Relaxed structures from a DFT study of O on P's site at the antiphase boundary on (110) in GaP (F-43m)

They can include metastable forms and reference structures, such as a clean host or a free molecule. Learned potentials proposed many of the starting structures, and made any amorphous part.

A guest at one site (Ga108OP107, charge +1), relaxed in r2SCAN:
216
Lattice="0 10.904 0 -11.5654 0 0 0 0 34.7401" pbc="T T T"
Ga -9.639 2.927 0.948
Ga -5.789 2.931 0.941
Ga -1.93 2.949 0.949
P -7.711 4.294 0.938
P -3.861 4.293 0.934
Ga -1.892 8.338 0.991
Ga -9.645 8.376 0.963
Ga -5.79 8.4 0.956
P -11.564 9.746 0.954
P -3.83 9.718 0.951
P -7.729 9.763 0.967
P -11.557 4.287 1.052
Ga -3.89 0.185 2.848
Ga -7.68 5.672 2.84
Ga -3.841 5.66 2.834
Ga -11.557 0.2 2.87
Ga -7.749 0.248 2.877
P -9.695 1.643 2.937
P -5.799 1.574 2.89
P -1.933 1.557 2.881
P -9.616 7.012 2.919
P -5.76 7.032 2.891
P -1.866 6.942 2.958
Ga -11.473 5.564 3.06
O -11.246 4.511 4.733
Ga -2.237 2.746 4.846
Ga -5.848 2.927 4.825
Ga -9.778 3.153 4.802
P -7.739 4.343 4.764
P -3.908 4.33 4.775
Ga -9.619 8.413 4.82
Ga -5.786 8.408 4.818
Ga -1.928 8.394 4.818
P -11.564 9.75 4.773
P -7.71 9.779 4.771
P -3.852 9.753 4.767
Ga -11.492 5.398 6.53
Ga -7.765 0.14 6.747
P -5.802 1.502 6.737
P -9.695 1.596 6.68
P -9.624 6.937 6.691
P -1.889 6.893 6.66
P -5.772 6.967 6.725
Ga -11.536 0.085 6.766
Ga -3.888 0.074 6.766
P -1.924 1.469 6.771
Ga -7.689 5.557 6.774
Ga -3.852 5.553 6.79
Ga -11.561 3.963 8.53
Ga -7.712 4.008 8.623
Ga -3.873 4.005 8.634
P -9.651 8.018 8.632
P -1.897 7.996 8.603
P -5.798 8.068 8.643
Ga -11.56 9.441 8.616
Ga -3.835 9.422 8.617
Ga -7.748 9.472 8.6
P -9.636 2.589 8.655
P -5.79 2.591 8.666
P -1.942 2.596 8.667
P -0.004 5.233 10.535
Ga -9.64 1.131 10.573
Ga -5.783 1.127 10.57
Ga -1.927 1.131 10.583
P -7.71 5.24 10.62
P -3.864 5.249 10.621
Ga -9.641 6.588 10.56
Ga -5.792 6.61 10.571
Ga -1.926 6.591 10.554
P -7.716 10.679 10.615
P -3.848 10.673 10.608
P -0.002 10.677 10.615
P -9.64 2.52 12.487
P -5.782 2.511 12.494
P -1.93 2.523 12.492
Ga -7.708 3.879 12.538
Ga -3.862 3.884 12.539
Ga -0.001 3.884 12.489
P -9.643 7.964 12.49
P -5.785 7.974 12.502
P -1.926 7.964 12.486
Ga -7.716 9.329 12.54
Ga -3.853 9.328 12.54
Ga -0.002 9.329 12.542
Ga -9.641 1.156 14.439
Ga -5.784 1.15 14.443
Ga -1.927 1.156 14.442
P -0.001 5.238 14.422
Ga -9.64 6.601 14.437
Ga -5.784 6.604 14.445
Ga -1.928 6.601 14.435
P -7.711 5.24 14.453
P -3.857 5.242 14.455
P -7.715 10.696 14.451
P -3.853 10.695 14.45
P -0.002 10.696 14.452
P -9.639 2.516 16.373
P -5.784 2.513 16.376
P -1.928 2.516 16.374
Ga -7.711 3.878 16.38
Ga -3.857 3.878 16.381
Ga -0.001 3.88 16.361
P -9.64 7.965 16.371
P -5.784 7.969 16.376
P -1.927 7.964 16.37
Ga -7.713 9.331 16.377
Ga -3.854 9.33 16.377
Ga -0.001 9.33 16.378
Ga -5.783 1.15 18.317
Ga -9.639 1.152 18.316
Ga -1.927 1.152 18.317
P -7.711 5.242 18.298
P -3.856 5.242 18.298
P -0.001 5.24 18.287
Ga -9.639 6.603 18.315
Ga -5.783 6.605 18.318
Ga -1.928 6.603 18.314
P -7.712 10.693 18.297
P -3.854 10.693 18.296
P 0 10.693 18.297
Ga -7.71 3.878 20.219
Ga -3.856 3.878 20.22
Ga 0 3.879 20.215
Ga -7.711 9.33 20.219
Ga -3.854 9.33 20.219
Ga 0 9.329 20.22
P -9.638 2.516 20.255
P -5.783 2.514 20.256
P -1.927 2.516 20.256
P -9.638 7.966 20.255
P -5.783 7.968 20.257
P -1.927 7.966 20.255
P -7.71 5.231 22.138
P -3.855 5.231 22.138
P 0 5.23 22.138
P -7.711 10.683 22.138
P -3.854 10.683 22.138
P 0 10.683 22.138
Ga -9.638 1.136 22.191
Ga -5.782 1.135 22.191
Ga -1.927 1.136 22.191
Ga -9.638 6.587 22.191
Ga -5.782 6.588 22.191
Ga -1.927 6.587 22.191
P -9.637 2.586 24.106
P -5.782 2.585 24.105
P -1.927 2.586 24.106
Ga -7.709 3.995 24.142
Ga -3.855 3.995 24.143
Ga 0.001 3.996 24.146
P -9.638 8.037 24.106
P -5.782 8.039 24.105
P -1.926 8.037 24.107
Ga -7.711 9.447 24.143
Ga -3.854 9.447 24.143
Ga 0.001 9.447 24.143
Ga -7.71 0.087 25.999
Ga -3.853 0.087 25.999
Ga 0.001 0.087 25.999
P -9.638 1.498 26.04
P -5.782 1.496 26.039
P -1.926 1.498 26.041
Ga -7.709 5.54 25.998
Ga -3.855 5.54 25.998
Ga 0.001 5.538 26.008
P -9.637 6.948 26.041
P -1.926 6.948 26.041
P -5.782 6.95 26.039
Ga -5.781 2.946 27.949
Ga -5.781 8.401 27.949
Ga -9.637 2.948 27.95
Ga -1.925 2.948 27.952
P -11.564 4.305 28.022
P -7.708 4.303 28.005
P -3.854 4.303 28.005
Ga -9.638 8.398 27.952
Ga -1.925 8.397 27.953
P -11.564 9.756 28.007
P -7.711 9.756 28.007
P -3.852 9.755 28.008
Ga -11.564 0.206 29.921
Ga -7.711 0.205 29.922
Ga -3.851 0.205 29.922
P -9.638 1.57 29.889
P -5.781 1.565 29.887
P -1.925 1.572 29.892
Ga -11.563 5.654 29.947
Ga -7.707 5.655 29.92
Ga -3.854 5.656 29.92
P -9.636 7.016 29.891
P -5.781 7.02 29.885
P -1.925 7.017 29.894
Ga -9.637 2.932 31.826
Ga -5.779 2.924 31.823
Ga -1.924 2.936 31.829
P -7.706 4.29 31.844
P -3.856 4.294 31.846
Ga -9.639 8.38 31.824
Ga -5.782 8.386 31.818
Ga -1.922 8.38 31.828
P -11.564 9.745 31.845
P -7.712 9.743 31.846
P -3.849 9.742 31.846
P -11.562 4.297 31.89
Ga -11.563 0.2 33.76
Ga -7.712 0.197 33.763
Ga -3.841 0.193 33.766
P -9.636 1.564 33.765
P -5.776 1.553 33.767
P -1.921 1.569 33.773
Ga -11.562 5.656 33.827
Ga -7.708 5.657 33.755
Ga -3.859 5.665 33.755
P -9.637 7.019 33.774
P -5.788 7.031 33.766
P -1.922 7.015 33.779

A guest at one site (Ga108OP107, charge +1), relaxed in r2SCAN:
216
Lattice="0 10.904 0 -11.5654 0 0 0 0 34.7401" pbc="T T T"
Ga -9.638 3.176 0.599
P -7.675 4.327 0.93
P -3.856 4.305 0.943
P -0.036 4.327 0.93
Ga -9.638 8.407 0.95
P -3.855 9.768 0.942
Ga -5.769 2.918 0.952
Ga -1.942 2.918 0.952
Ga -5.817 8.447 0.997
Ga -1.894 8.447 0.997
P -11.506 9.842 0.993
P -7.77 9.842 0.993
Ga -3.856 0.211 2.859
Ga -11.362 0.307 2.949
Ga -7.915 0.307 2.949
P -5.854 1.572 2.898
P -1.857 1.572 2.898
Ga -11.548 5.664 2.874
Ga -7.728 5.665 2.874
Ga -3.856 5.67 2.858
P -9.638 7.037 2.891
P -5.796 7.025 2.894
P -1.915 7.025 2.894
O -9.638 1.337 3.23
Ga -9.638 2.723 4.694
P -11.516 4.208 4.71
P -7.76 4.208 4.71
Ga -5.776 2.945 4.823
Ga -1.935 2.945 4.823
P -3.855 4.307 4.763
Ga -5.791 8.414 4.814
Ga -1.92 8.414 4.814
P -11.536 9.768 4.786
P -7.74 9.768 4.786
P -3.856 9.761 4.766
Ga -9.638 8.382 4.851
P -9.638 1.429 6.727
P -5.782 1.49 6.73
P -1.929 1.49 6.73
Ga -11.543 5.476 6.738
Ga -7.734 5.476 6.738
P -9.638 6.913 6.726
P -5.804 6.927 6.698
P -1.907 6.927 6.698
Ga -7.696 0.061 6.806
Ga -3.856 0.08 6.781
Ga -0.015 0.061 6.806
Ga -3.856 5.543 6.765
P -9.638 2.57 8.634
Ga -7.706 3.972 8.621
Ga -3.856 3.995 8.625
Ga -0.005 3.972 8.621
P -5.788 7.999 8.646
P -1.923 7.999 8.646
Ga -7.703 9.413 8.642
Ga -3.856 9.413 8.613
Ga -0.008 9.413 8.642
P -5.777 2.576 8.661
P -1.935 2.576 8.661
P -9.638 8.011 8.655
Ga -9.638 1.12 10.564
Ga -5.778 1.118 10.574
Ga -1.933 1.118 10.574
P -11.564 5.214 10.616
P -7.713 5.214 10.616
P -3.856 5.217 10.628
Ga -9.638 6.571 10.577
Ga -5.784 6.567 10.575
Ga -1.927 6.567 10.575
P -7.71 10.669 10.625
P -3.856 10.657 10.613
P -0.001 10.669 10.625
P -9.638 2.502 12.492
P -5.782 2.501 12.499
P -1.929 2.501 12.499
Ga -7.711 3.863 12.539
Ga -3.856 3.863 12.547
Ga -0.001 3.863 12.539
P -9.638 7.957 12.5
P -5.785 7.956 12.497
P -1.926 7.956 12.497
Ga -7.711 9.319 12.547
Ga -3.856 9.316 12.542
Ga 0 9.319 12.547
Ga -9.638 1.143 14.441
Ga -5.783 1.142 14.445
Ga -1.928 1.142 14.445
Ga -9.638 6.594 14.443
Ga -5.784 6.595 14.442
Ga -1.927 6.595 14.442
P -7.711 5.232 14.452
P -3.856 5.234 14.456
P 0 5.232 14.452
P -7.711 10.686 14.459
P -3.856 10.684 14.454
P 0 10.686 14.459
P -9.638 2.511 16.373
P -5.783 2.511 16.376
P -1.928 2.511 16.376
Ga -7.711 3.874 16.377
Ga -3.856 3.874 16.38
Ga -0.001 3.874 16.377
P -9.638 7.962 16.376
P -5.784 7.962 16.375
P -1.928 7.962 16.375
Ga -7.711 9.325 16.381
Ga -3.856 9.325 16.378
Ga 0 9.325 16.381
Ga -9.638 1.151 18.313
Ga -5.783 1.151 18.315
Ga -1.928 1.151 18.315
P -7.711 5.242 18.295
P -3.856 5.243 18.297
P 0 5.242 18.295
Ga -9.638 6.603 18.315
Ga -5.783 6.603 18.314
Ga -1.928 6.603 18.314
P -7.711 10.694 18.297
P -3.856 10.694 18.295
P 0 10.694 18.297
Ga -7.711 3.882 20.214
Ga -3.856 3.883 20.216
Ga -0.001 3.882 20.214
Ga -7.711 9.335 20.216
Ga -3.856 9.335 20.215
Ga 0 9.335 20.216
P -9.638 2.521 20.251
P -5.783 2.521 20.253
P -1.928 2.521 20.253
P -9.638 7.973 20.252
P -5.783 7.973 20.252
P -1.928 7.973 20.252
P -7.711 5.241 22.13
P -3.856 5.241 22.132
P 0 5.241 22.13
P -7.711 10.694 22.133
P -3.856 10.693 22.131
P -0.001 10.694 22.133
Ga -9.638 1.145 22.182
Ga -5.783 1.145 22.184
Ga -1.928 1.145 22.184
Ga -9.638 6.597 22.183
Ga -5.783 6.597 22.183
Ga -1.928 6.597 22.183
P -9.638 2.6 24.095
P -5.783 2.601 24.097
P -1.928 2.601 24.097
Ga -7.711 4.009 24.131
Ga -3.855 4.009 24.135
Ga 0 4.009 24.131
P -9.638 8.052 24.097
P -5.783 8.052 24.097
P -1.928 8.052 24.097
Ga -7.71 9.46 24.134
Ga -3.855 9.46 24.132
Ga -0.001 9.46 24.134
Ga -7.709 0.105 25.987
Ga -3.856 0.105 25.985
Ga -0.002 0.105 25.987
P -9.638 1.512 26.027
P -5.783 1.514 26.03
P -1.929 1.514 26.03
Ga -7.711 5.558 25.983
Ga -3.856 5.557 25.988
Ga 0 5.558 25.983
P -9.638 6.968 26.031
P -5.783 6.967 26.032
P -1.928 6.967 26.032
Ga -9.638 2.971 27.925
Ga -5.782 2.969 27.934
Ga -1.929 2.969 27.934
Ga -9.638 8.424 27.935
Ga -5.782 8.422 27.936
Ga -1.929 8.422 27.936
P -7.71 4.324 27.991
P -3.855 4.325 27.999
P -0.001 4.324 27.991
P -7.71 9.779 27.999
P -3.856 9.778 27.995
P -0.001 9.779 27.999
Ga -7.704 0.23 29.912
Ga -3.856 0.227 29.906
Ga -0.007 0.23 29.912
P -9.638 1.587 29.864
P -5.779 1.596 29.878
P -1.932 1.596 29.878
Ga -7.709 5.685 29.896
Ga -3.856 5.682 29.909
Ga -0.002 5.685 29.896
P -9.638 7.045 29.873
P -5.782 7.045 29.877
P -1.929 7.045 29.877
Ga -9.638 2.979 31.765
Ga -5.773 2.962 31.809
Ga -1.938 2.962 31.809
P -7.704 4.325 31.825
P -3.856 4.341 31.85
P -0.007 4.325 31.825
Ga -9.638 8.409 31.805
Ga -5.783 8.406 31.811
Ga -1.928 8.406 31.811
P -7.71 9.769 31.838
P -3.856 9.765 31.83
P -0.001 9.769 31.838
Ga -3.856 0.213 33.749
P -9.638 1.562 33.703
P -5.775 1.589 33.747
P -1.936 1.589 33.747
Ga -7.702 5.707 33.722
Ga -0.009 5.707 33.722
Ga -7.688 0.219 33.758
Ga -0.023 0.219 33.758
Ga -3.856 5.702 33.779
P -9.638 7.053 33.754
P -5.79 7.08 33.784
P -1.921 7.08 33.784

A guest at one site (Ga108OP107, charge +1), relaxed in r2SCAN:
216
Lattice="0 10.904 0 -11.5654 0 0 0 0 34.7401" pbc="T T T"
Ga -5.759 2.944 0.94
Ga -1.923 2.937 0.927
P -3.842 4.308 0.936
Ga -1.968 8.356 0.946
P -3.876 9.748 0.928
P -0.01 9.726 0.899
P -11.511 4.219 0.996
P -7.698 4.28 0.965
Ga -9.63 8.376 0.966
Ga -5.832 8.43 0.978
P -7.775 9.832 0.985
Ga -9.559 2.837 1.154
Ga -3.924 0.186 2.846
Ga -0.329 10.9 2.841
Ga -7.863 0.419 2.851
P -5.815 1.605 2.888
P -1.988 1.594 2.887
O -9.331 1.795 2.876
Ga -0.006 5.646 2.854
Ga -7.693 5.669 2.852
Ga -3.863 5.667 2.852
P -9.641 7.01 2.892
P -5.789 7.046 2.893
P -1.929 7.015 2.893
Ga -9.55 2.844 4.6
P -11.504 4.22 4.706
P -7.693 4.288 4.737
P -7.784 9.852 4.717
Ga -1.917 2.95 4.842
Ga -5.754 2.959 4.829
P -3.836 4.316 4.767
Ga -9.634 8.397 4.804
Ga -1.97 8.383 4.823
Ga -5.835 8.457 4.792
P -0.009 9.75 4.796
P -3.879 9.768 4.77
P -9.629 1.466 6.639
P -5.786 1.502 6.727
P -1.937 1.502 6.736
Ga -11.533 5.496 6.731
P -1.915 6.926 6.709
P -9.638 6.951 6.709
P -5.812 6.976 6.694
Ga -7.709 0.077 6.775
Ga -3.865 0.091 6.781
Ga -0.009 0.105 6.79
Ga -7.723 5.53 6.755
Ga -3.876 5.564 6.761
P -9.64 2.583 8.579
Ga -7.713 3.995 8.612
Ga -3.871 4.014 8.623
Ga -0.002 3.992 8.611
P -9.638 8.032 8.648
P -5.788 8.029 8.648
P -1.918 8.023 8.641
Ga -11.563 9.439 8.624
Ga -7.707 9.438 8.625
Ga -3.854 9.433 8.618
P -5.787 2.591 8.657
P -1.94 2.602 8.658
Ga -9.64 1.139 10.536
Ga -5.783 1.135 10.572
Ga -1.936 1.14 10.572
P -7.717 5.226 10.614
P -3.858 5.236 10.625
P 0.001 5.226 10.61
Ga -9.641 6.586 10.572
Ga -5.79 6.584 10.571
Ga -1.926 6.585 10.57
P -7.714 10.687 10.612
P -3.856 10.678 10.614
P -0.004 10.689 10.611
P -9.641 2.513 12.476
P -5.784 2.514 12.499
P -1.931 2.515 12.5
Ga -7.714 3.875 12.538
Ga -3.858 3.877 12.544
Ga -0.001 3.876 12.536
P -9.641 7.969 12.495
P -5.789 7.969 12.494
P -1.927 7.969 12.494
Ga -7.715 9.334 12.539
Ga -3.858 9.328 12.54
Ga -0.002 9.335 12.538
Ga -9.64 1.152 14.432
Ga -5.784 1.151 14.445
Ga -1.931 1.151 14.445
Ga -9.641 6.604 14.442
Ga -5.787 6.604 14.441
Ga -1.928 6.604 14.441
P -7.714 5.24 14.452
P -3.858 5.244 14.456
P -0.002 5.24 14.452
P -7.713 10.694 14.455
P -3.858 10.692 14.456
P -0.002 10.694 14.455
P -9.64 2.514 16.371
P -5.785 2.515 16.378
P -1.93 2.515 16.378
Ga -7.713 3.878 16.379
Ga -3.858 3.879 16.381
Ga -0.002 3.878 16.379
P -9.64 7.966 16.377
P -5.786 7.966 16.377
P -1.929 7.966 16.377
Ga -7.713 9.33 16.38
Ga -3.857 9.329 16.381
Ga -0.001 9.33 16.38
Ga -9.64 1.152 18.315
Ga -5.784 1.151 18.318
Ga -1.93 1.151 18.319
P -7.713 5.241 18.299
P -3.857 5.242 18.301
P -0.002 5.241 18.299
Ga -9.64 6.603 18.318
Ga -5.785 6.603 18.318
Ga -1.929 6.603 18.318
P -7.712 10.694 18.3
P -3.857 10.693 18.3
P -0.002 10.694 18.299
Ga -7.712 3.878 20.221
Ga -3.857 3.878 20.221
Ga -0.001 3.878 20.221
Ga -7.713 9.331 20.221
Ga -3.857 9.33 20.221
Ga -0.001 9.331 20.221
P -9.64 2.515 20.259
P -5.784 2.515 20.259
P -1.929 2.516 20.259
P -9.64 7.967 20.259
P -5.785 7.968 20.259
P -1.929 7.968 20.259
P -7.712 5.231 22.141
P -3.857 5.233 22.139
P -0.001 5.231 22.141
P -7.712 10.684 22.14
P -3.857 10.683 22.14
P -0.001 10.684 22.14
Ga -9.64 1.137 22.195
Ga -5.784 1.136 22.191
Ga -1.929 1.136 22.191
Ga -9.639 6.588 22.192
Ga -5.785 6.588 22.192
Ga -1.928 6.588 22.192
P -9.639 2.586 24.116
P -5.784 2.587 24.107
P -1.93 2.587 24.106
Ga -7.712 3.995 24.144
Ga -3.857 3.996 24.142
Ga -0.002 3.995 24.145
P -9.639 8.038 24.108
P -5.785 8.038 24.108
P -1.928 8.038 24.108
Ga -7.712 9.447 24.143
Ga -3.857 9.446 24.143
Ga -0.001 9.447 24.143
Ga -7.713 0.088 25.998
Ga -3.857 0.087 25.997
Ga -0.001 0.088 25.998
P -5.784 1.497 26.039
P -1.93 1.497 26.039
Ga -7.713 5.538 26
Ga -3.857 5.541 25.997
Ga -0.001 5.538 26.002
P -9.64 6.949 26.042
P -5.786 6.95 26.042
P -1.928 6.949 26.042
P -9.64 1.496 26.052
Ga -5.783 2.946 27.948
Ga -1.931 2.947 27.947
Ga -9.64 8.402 27.948
Ga -1.927 8.4 27.95
Ga -9.64 2.945 27.971
P -7.712 4.3 28.009
P -3.857 4.304 28.005
P -0.001 4.301 28.012
Ga -5.787 8.401 27.95
P -7.714 9.759 28.008
P -3.857 9.754 28.005
P -0.001 9.76 28.009
Ga -7.714 0.206 29.923
Ga -3.856 0.198 29.921
Ga -0.002 0.21 29.922
P -9.639 1.571 29.928
P -5.783 1.565 29.887
P -1.933 1.569 29.888
Ga -7.716 5.654 29.921
Ga -3.859 5.661 29.916
Ga 0.001 5.654 29.924
P -9.641 7.019 29.887
P -5.789 7.018 29.889
P -1.926 7.017 29.889
Ga -5.785 2.932 31.817
Ga -1.938 2.942 31.815
P -3.867 4.307 31.845
Ga -9.639 8.379 31.821
Ga -5.791 8.376 31.826
Ga -1.918 8.372 31.828
P -11.563 9.746 31.845
P -7.714 9.742 31.844
P -3.854 9.729 31.845
Ga -9.64 2.933 31.881
P -7.714 4.292 31.851
P -0.001 4.289 31.854
Ga -3.867 0.204 33.743
Ga -0.008 0.227 33.74
Ga -7.717 0.202 33.751
P -5.789 1.57 33.758
P -1.94 1.57 33.75
Ga -11.534 5.611 33.792
Ga -7.725 5.644 33.767
Ga -3.872 5.675 33.761
P -9.64 7.02 33.772
P -5.813 7.039 33.79
P -1.909 6.99 33.77
P -9.635 1.564 33.862

A guest at one site (Ga108OP107, charge +1), relaxed in r2SCAN:
216
Lattice="0 10.904 0 -11.5654 0 0 0 0 34.7401" pbc="T T T"
Ga -5.775 2.924 0.943
Ga -1.935 2.924 0.943
P -3.855 4.292 0.936
Ga -9.638 8.362 0.916
P -3.855 9.738 0.929
P -11.538 9.751 0.913
P -7.737 9.751 0.913
Ga -9.638 2.714 1.05
P -11.519 4.199 0.984
P -7.756 4.199 0.984
Ga -5.792 8.388 0.954
Ga -1.917 8.388 0.954
O -9.638 1.342 2.522
Ga -3.855 0.205 2.833
Ga -11.359 0.303 2.751
Ga -7.917 0.303 2.751
Ga -11.547 5.659 2.826
Ga -7.729 5.659 2.826
Ga -3.855 5.665 2.845
P -5.854 1.565 2.875
P -1.856 1.565 2.875
P -9.638 7.032 2.886
P -5.797 7.021 2.888
P -1.913 7.021 2.888
P -11.498 9.856 4.707
P -7.778 9.856 4.707
Ga -5.768 2.926 4.814
Ga -1.943 2.926 4.814
P -7.68 4.321 4.762
P -3.855 4.308 4.757
P -0.031 4.321 4.762
Ga -9.638 8.42 4.817
Ga -5.819 8.468 4.77
Ga -1.892 8.468 4.77
P -3.855 9.781 4.755
Ga -9.638 3.184 5.166
P -5.779 1.512 6.734
P -1.933 1.512 6.734
Ga -3.856 5.585 6.744
P -9.638 6.973 6.726
P -5.792 7.007 6.697
P -1.919 7.007 6.697
Ga -7.692 0.093 6.765
Ga -3.856 0.096 6.772
Ga -0.019 0.093 6.765
P -9.638 1.486 6.794
Ga -7.7 5.577 6.796
Ga -0.011 5.577 6.796
Ga -7.699 4.021 8.645
Ga -3.856 4.041 8.616
Ga -0.013 4.021 8.645
Ga -7.71 9.46 8.628
Ga -3.856 9.464 8.628
Ga -0.002 9.46 8.628
P -9.639 2.624 8.696
P -5.775 2.612 8.659
P -1.936 2.612 8.659
P -9.639 8.055 8.663
P -5.785 8.054 8.655
P -1.927 8.054 8.655
Ga -9.639 1.15 10.604
Ga -5.779 1.159 10.581
Ga -1.933 1.159 10.581
P -7.71 5.254 10.638
P -3.856 5.251 10.627
P -0.002 5.254 10.638
Ga -9.639 6.608 10.586
Ga -5.782 6.607 10.581
Ga -1.93 6.607 10.581
P -7.708 10.706 10.621
P -3.856 10.701 10.626
P -0.004 10.706 10.621
P -9.639 2.534 12.519
P -5.783 2.531 12.509
P -1.93 2.531 12.509
Ga -3.856 3.893 12.549
P -9.639 7.988 12.507
P -5.783 7.986 12.505
P -1.929 7.986 12.505
Ga -7.71 9.348 12.547
Ga -0.003 9.348 12.547
Ga -7.709 3.893 12.557
Ga -0.003 3.893 12.557
Ga -3.856 9.348 12.551
Ga -9.639 1.161 14.459
Ga -5.783 1.163 14.453
Ga -1.929 1.163 14.453
P -7.711 5.256 14.467
P -3.856 5.255 14.462
P -0.001 5.256 14.467
Ga -9.639 6.617 14.452
Ga -5.784 6.617 14.451
Ga -1.929 6.617 14.451
P -7.711 10.706 14.463
P -3.856 10.706 14.465
P -0.002 10.706 14.463
P -9.639 2.524 16.389
P -5.784 2.524 16.385
P -1.929 2.524 16.385
Ga -7.711 3.886 16.389
Ga -3.856 3.887 16.386
Ga -0.001 3.886 16.389
P -9.639 7.975 16.385
P -5.784 7.975 16.385
P -1.929 7.975 16.385
Ga -7.711 9.337 16.386
Ga -3.856 9.338 16.388
Ga -0.002 9.337 16.386
Ga -9.639 1.155 18.326
Ga -5.784 1.155 18.323
Ga -1.929 1.155 18.323
P -7.711 5.246 18.307
P -3.856 5.246 18.305
P -0.001 5.246 18.307
Ga -9.639 6.607 18.324
Ga -5.784 6.607 18.323
Ga -1.929 6.607 18.323
P -7.711 10.698 18.304
P -3.856 10.698 18.306
P -0.001 10.698 18.304
Ga -7.711 3.877 20.224
Ga -3.856 3.878 20.222
Ga -0.001 3.877 20.224
Ga -7.711 9.33 20.222
Ga -3.856 9.33 20.223
Ga -0.001 9.33 20.222
P -9.639 2.516 20.264
P -5.783 2.516 20.262
P -1.929 2.516 20.262
P -9.639 7.968 20.262
P -5.784 7.968 20.262
P -1.928 7.968 20.262
P -7.711 5.228 22.142
P -3.856 5.228 22.14
P -0.001 5.228 22.142
P -7.711 10.68 22.139
P -3.856 10.68 22.141
P -0.001 10.68 22.139
Ga -9.638 1.131 22.194
Ga -5.783 1.131 22.192
Ga -1.928 1.131 22.192
Ga -9.638 6.583 22.192
Ga -5.783 6.583 22.192
Ga -1.928 6.583 22.192
P -9.638 2.579 24.107
P -5.783 2.578 24.105
P -1.928 2.578 24.105
Ga -7.71 3.986 24.142
Ga -3.855 3.987 24.14
Ga 0 3.986 24.142
P -9.638 8.029 24.105
P -5.783 8.029 24.106
P -1.927 8.029 24.106
Ga -7.711 9.438 24.139
Ga -3.855 9.437 24.142
Ga 0 9.438 24.139
Ga -7.71 0.077 25.991
Ga -3.855 0.075 25.996
Ga 0 0.077 25.991
P -9.638 1.484 26.038
P -5.783 1.484 26.034
P -1.928 1.484 26.034
Ga -7.71 5.526 25.998
Ga -3.855 5.528 25.995
Ga 0 5.526 25.998
P -9.638 6.935 26.035
P -5.783 6.936 26.037
P -1.927 6.936 26.037
Ga -9.638 2.93 27.95
Ga -5.781 2.928 27.944
Ga -1.929 2.928 27.944
Ga -9.638 8.385 27.94
Ga -5.783 8.384 27.945
Ga -1.927 8.384 27.945
P -7.709 4.284 28.003
P -3.855 4.285 27.998
P -0.001 4.284 28.003
P -7.71 9.74 27.994
P -3.855 9.738 28
P 0 9.74 27.994
Ga -7.708 0.187 29.907
Ga -3.855 0.174 29.92
Ga -0.001 0.187 29.907
P -9.637 1.547 29.889
P -5.778 1.546 29.881
P -1.932 1.546 29.881
Ga -7.71 5.637 29.915
Ga -3.855 5.637 29.91
Ga 0 5.637 29.915
P -9.637 6.997 29.873
P -5.782 6.997 29.878
P -1.927 6.997 29.878
Ga -9.637 2.916 31.823
Ga -5.776 2.914 31.812
Ga -1.933 2.914 31.812
P -7.708 4.268 31.839
P -3.855 4.286 31.84
P -0.001 4.268 31.84
Ga -5.789 8.343 31.821
Ga -1.921 8.343 31.821
Ga -9.637 8.352 31.807
P -7.708 9.712 31.818
P -3.855 9.705 31.845
P -0.002 9.712 31.818
Ga -7.704 0.178 33.715
Ga -3.855 0.189 33.74
Ga -0.006 0.178 33.715
P -9.637 1.521 33.753
P -5.782 1.553 33.752
P -1.928 1.553 33.752
Ga -11.54 5.59 33.778
Ga -7.735 5.59 33.778
Ga -3.855 5.654 33.757
P -9.637 6.981 33.751
P -5.809 6.988 33.782
P -1.9 6.988 33.782
